Compound & Space group & System & Functional & Remark & Result \\
\hline
Cd2GeAs4 & Pnma & Tl substituting for Ge, 1 in 4 & HSE & doubtful: the k-points may have missed a band edge, or a crossing of bands & theoretical width of the largest electronic gap close to EF 0.700 eV \\
Ba3Au2Zn2P4 & P-3m1, no. 164 & Al-on-Zn substitution, 1/8 substitution & r²SCAN & - & density of electronic states g(E) within roughly 0.4 eV on either side of the Fermi level 0.217 states/eV per atom \\
V2CoNiSi2 & R-3m, no. 166 & neutral Si-on-Ni antisite, 24 atoms per supercell & r²SCAN & - & density of electronic states g(E) within roughly 0.4 eV on either side of the Fermi level 0.629 states/eV per atom; spin polarization near EF 6.64 %; net spin magnetic moment per cell 6.125 Bohr magnetons; largest on-site spin moment 1.144 Bohr magnetons \\
quadruple perovskite CaPd3V4O12 & - & Ga-on-vanadium substitution, 1/8 substitution & SCAN+rVV10 & - & density of electronic states g(E) within roughly 0.4 eV on either side of the Fermi level 0.407 states/eV per atom; spin polarization near EF 65.46 %; net spin magnetic moment per cell 6 Bohr magnetons; largest on-site spin moment 1.027 Bohr magnetons \\
In5Al2Sb7 & Cm, no. 8 & Sn-on-In substitution (site 1 of 5), 1/15 substitution & DFT-LDA & doubtful: it includes the strain energy of another functional's geometry & substitutional energy 0.74 eV \\
NbNi2Al5 & I4/mmm, no. 139 & (100) facet, 7.9-Å-thick slab & HSE & - & work function φ 4.38 eV \\
MgZnTe2 & Pnma, no. 62 & neutral Te vacancy (next to 1 Mg and 3 Zn), supercell size: 32 atoms, reference: pure elements & r²SCAN+D3(BJ) & doubtful: it includes the strain energy of another functional's geometry & formation energy E_f 3.13 eV \\
ZrTi2SiO8 & Cmmm, no. 65 & (100) facet, 9.5-Å-thick slab & r²SCAN & - & theoretical minimum direct band gap 1.847 eV \\
15R-SiC & R3m, no. 160 & Zn-on-Si substitution (site 3 of 5), 1/35 substitution & r²SCAN & - & substitutional energy 4.69 eV \\
CoNi4Cu & P4/mmm, no. 123 & (101) facet, 7.2-Å-thick slab & r²SCAN & - & magnetic moment per atom 0.78 μB/atom \\
Ca3AgIn2 & P4/mmm, no. 123 & (110) facet, 10.5-Å-thick slab & GGA-PBEsol & - & work function φ 3.08 eV \\
InGa6Sb7 & P1, no. 1 & neutral Sb vacancy (site 2 of 4), 28 atoms per supercell & r²SCAN & - & mean radial displacement of the defect's first coordination shell (positive outward) -0.257 Å; largest displacement of a host atom 0.813 Å \\
AgCu3 & P4/mmm, no. 123 & neutral Cu vacancy (next to 12 Cu), supercell size: 32 atoms, chemical potential limit: Cu-rich & optB86b-vdW & doubtful: it includes the strain energy of another functional's geometry & formation energy E_f 1.03 eV \\
Ba5La3S8 & R-3m, no. 166 & Se-on-S substitution (next to 4 Ba and 2 La), 1/16 substitution & HSE & - & density of electronic states g(E) within roughly 0.4 eV on either side of the Fermi level 0.281 states/eV per atom \\
BaMnFeAs2 & I-4m2, no. 119 & (100) facet, 5.9-Å-thick slab & r²SCAN & - & mean nearest-neighbour distance 2.572 Å; height difference between the highest and lowest nuclei in the film 4.463 Å; minimum nearest-neighbour distance 2.332 Å \\
Au3Cu & P63/mmc, no. 194 & (10-11) facet, 10.1-Å-thick slab & r²SCAN-L & doubtful: it includes the strain energy of another functional's geometry & surface energy per unit area 0.92 J/m² \\
ScBi2SbTe6 & Pm, no. 6 & two-dimensional (2D) nanosheet, 2 layers thick & HISS & doubtful & ionisation energy 5.79 eV \\
NiCu4 & I4/m & (110) surface, 7.9 Å film & r²SCAN & - & mean nearest-neighbour distance 2.436 Å; height difference between the highest and lowest nuclei in the film 6.881 Å; minimum nearest-neighbour distance 2.406 Å \\
UFeAs2 & P4/nmm, no. 129 & Co-on-Fe substitution, 12.5% Co substitution & r²SCAN & doubtful & density of electronic states g(E) within roughly 0.4 eV on either side of the Fermi level 0.567 states/eV per atom; spin polarization near EF -49.54 %; net spin magnetic moment per cell 2.62 Bohr magnetons; largest on-site spin moment 2.386 Bohr magnetons \\
Ba2H2O2ClI & P3m1 & Se substituting for Cl, 1 in 4 & r²SCAN & - & theoretical width of the largest electronic gap close to EF 4.089 eV; theoretical energy gap between occupied and unoccupied states 0.000 eV \\
Ti3Nb3C2N4 & Pm & - & GGA-PBEsol & - & density of electronic states g(E) within roughly 0.4 eV on either side of the Fermi level 0.392 states/eV per atom \\
CuAl5 & P4/mmm, no. 123 & (101) facet, 10.9-Å-thick slab & r²SCAN & - & work function φ 4.21 eV \\
Sc4Ag2ZnGa & R-3m, no. 166 & (11-20) facet, 7.1-Å-thick slab & HISS & doubtful: it includes the strain energy of another functional's geometry & surface energy per unit area 1.38 J/m² \\
SrIn5 & Cmmm, no. 65 & (100) facet, 9.4-Å-thick slab & r²SCAN & - & surface energy per unit area 0.52 J/m² \\